Computed values

rhombohedral InB2N3 in R-3c, 2D slab, number of layers: 3 | HSE06@PBE | conduction band minimum below the vacuum level 3.00 eV
monoclinic Ta2Nb2CN3 in C2/m | MACE-MPA-0 (machine-learned potential) | enthalpy of formation -0.93 eV/atom
Au in Im-3m, (110) surface, 11.5 Å film | DFT (PBEsol) | surface energy γ 1.05 J/m^2 [measured: Au (Fm-3m): mean surface energy = 1.4 J/m² (solid-vapor)]
monoclinic Ta2W2GeSi7 in Cm, As substituting for Ge (AsGe), sublattice concentration 1/4 | PET-OMat-S (machine-learned potential) | energy of substitution -0.15 eV
rhombohedral FePtSi4 (11-20) surface in R-3m, 3.8 Å thick film | PET-OMat-S (machine-learned potential) | surface energy γ 1.34 J/m^2
monoclinic Ge7Si3 in Cm, neutral Li interstitial (Li_i), 30-atom simulation cell, Ge-rich chemical potentials | DFT (r2SCAN) (remark: doubtful: it includes the strain energy of another functional's geometry) | E_form 0.50 eV
rhombohedral GdGa3O6 in R3 | MACE-MPA-0+D3(BJ) (machine-learned potential) | Hill shear modulus 63.02 GPa | modulus of elasticity (Hill average) 167.6 GPa | highest Γ-point phonon frequency of the simulation cell 664.5 cm^-1 | VRH Poisson's ratio 0.329 | longitudinal wave speed c_L in a polycrystal 5.927 km/s | S-wave velocity of the polycrystalline material 2.989 km/s
NaTh3 in Pm-3m, (111) surface, 8.6 Å film | r²SCAN+SOC | density of electronic states g(E) within roughly 0.2 eV on either side of the Fermi level 1.754 states/eV per atom
FePt in R-3m, (11-20) surface, 8.1 Å film | MEAM (force field) | surface energy γ 2.62 J/m^2
monoclinic LiSbSe2 (010) surface in P2_1/m, 11.5 Å thick film | rev-vdW-DF2 (remark: doubtful: it includes the strain energy of another functional's geometry) | surface energy γ 0.23 J/m^2
GeSi3 in P3m1, (11-20) surface, 5.8 Å film, hydrogen-capped | DFT (PBE) (remark: doubtful: it includes the strain energy of another functional's geometry) | excess energy per unit surface area vs. the bulk and free H2 molecules 0.181 J/m^2
BiSbSeTe2 in C2/m | PBE+D3(BJ) | mean atomic volume 30.7 Å^3/atom